Simulation summary

orthorhombic Pt2Al [Pnma] / DFT-PBEsol / incompressibility 229 GPa
monoclinic MnRu3Ir2 [P2/m] / PET-OMat-S (machine-learned potential) / incompressibility 230 GPa